Computed values

We ran PBEsol on MgCdHg3S5 (R3m) and found that its lowest optical phonon at the zone centre (negative if imaginary) is 19.90 cm⁻¹.
We ran PBEsol on Pt2Cu (C2/c) and found that its electron-phonon coupling constant λ is 0.398 and its electrons' mean free path at 300 K is 5.110 nm.
When Cu3VS2Te2 (Cmm2) is calculated with PBEsol, the hole mass (harmonic mean over directions) is 0.400 m_e, the shear modulus (Hill average) is 25.00 GPa, the Young's modulus (Hill average) is 63.04 GPa, the Poisson's ratio (Hill average) is 0.261 and the longitudinal speed of sound in a polycrystal is 3.779 km/s.
When GaAlB2N4 (Pm) is calculated with PET-OMAD-S (machine-learned potential), the shear modulus (Hill average) is 171.3 GPa, the Young's modulus (Hill average) is 420.5 GPa, the Poisson's ratio (Hill average) is 0.228, the Vickers hardness (empirical estimate) is 25.86 GPa, the longitudinal speed of sound in a polycrystal is 10.48 km/s and the transverse speed of sound in a polycrystal is 6.228 km/s.